Computed values

An arsenic atom occupying an oxygen lattice site in SnZn2O4 (P4122, No. 91) (8d lattice site, coordination shell of 3 zinc and 1 tin atoms, mean neighbour distance 2.04 Å) was studied in r2SCAN meta-GGA (remark: this charge state isn't settled), where its distance from the As atom to its nearest neighbour, O (charge +1) equals 2.00 Å and its displacement of the As atom from the lattice site (charge +1) equals 0.63 Å.